DFT results

- Ti2GeC (R-3m): DFT (r2SCAN) Fermi-level DOS projected onto Ti 3d orbitals (per eV per Ti atom) 0.89, Fermi-level DOS projected onto Ge 4s orbitals (per eV per Ge atom) 0.020, Fermi-level DOS projected onto Ge 4p orbitals (per eV per Ge atom) 0.24, Fermi-level DOS projected onto C 2p orbitals (per eV per C atom) 0.058
- IrZnCl6 (C2): r2SCAN+rVV10 Fermi-level DOS projected onto Zn 3d orbitals (per eV per Zn atom) 0.021, Fermi-level DOS projected onto Ir 5d orbitals (per eV per Ir atom) 2.43, Fermi-level DOS projected onto Cl 3p orbitals (per eV per Cl atom) 0.37
- WPuB3 (P21/m): DFT (r2SCAN) Fermi-level DOS projected onto Pu 6d orbitals (per eV per Pu atom) 0.25, Fermi-level DOS projected onto Pu 5f orbitals (per eV per Pu atom) 0.89, Fermi-level DOS projected onto W 5d orbitals (per eV per W atom) 0.48, Fermi-level DOS projected onto B 2p orbitals (per eV per B atom) 0.10
- Ga2Sr2Si (C2/m): DFT (r2SCAN) Fermi-level DOS projected onto Sr 4d orbitals (per eV per Sr atom) 0.32, Fermi-level DOS projected onto Ga 4s orbitals (per eV per Ga atom) 0.017, Fermi-level DOS projected onto Ga 4p orbitals (per eV per Ga atom) 0.30, Fermi-level DOS projected onto Si 3p orbitals (per eV per Si atom) 0.14
- Th4GeAsTe2 (P2/m): r2SCAN+rVV10 Fermi-level DOS projected onto Te 5s orbitals (per eV per Te atom) 0.006, Fermi-level DOS projected onto Te 5p orbitals (per eV per Te atom) 0.058
- Pd5AlSe (P4/mmm): DFT (r2SCAN) Fermi-level DOS projected onto Pd 4d orbitals (per eV per Pd atom) 0.44, Fermi-level DOS projected onto Al 3p orbitals (per eV per Al atom) 0.27, Fermi-level DOS projected onto Se 4p orbitals (per eV per Se atom) 0.68
- Al2RuNi (P4/mmm): DFT (r2SCAN) Fermi-level DOS projected onto Ni 3d orbitals (per eV per Ni atom) 0.19, Fermi-level DOS projected onto Ru 4d orbitals (per eV per Ru atom) 0.25, Fermi-level DOS projected onto Al 3p orbitals (per eV per Al atom) 0.11
- Zn2K3F9 (P-3m1): DFT (r2SCAN) Fermi-level DOS projected onto Zn 3d orbitals (per eV per Zn atom) 0.41, Fermi-level DOS projected onto F 2p orbitals (per eV per F atom) 0.45